1. 16-formula-unit anatase TiO<sub>2</sub> cell containing 1 W_Ti and 2 N_O, zero-stress geometry in Pm, lowest-energy atomic arrangement found, directions of the perfect anatase cell, taking a ≤ b: DFT-PBEsol (remark: not checked against measurements) lattice constant a 3.760 Å, lattice constant b 3.813 Å, lattice constant c 9.541 Å, volume per formula unit 34.20 Å³, largest deviation of a cell angle from 90° 0.4 degrees
2. Ruddlesden-Popper-type Ca<sub>5</sub>Ti<sub>4</sub>O<sub>13</sub>, sp. gr. Cmc21, zero external stress, indexed on the ideal Ruddlesden-Popper cell, b ≥ a: DFT (LDA) (remark: this method missed its lab check) lattice constant a 3.780 Å, lattice constant b 3.780 Å, lattice constant c 34.099 Å, volume per formula unit 243.59 Å³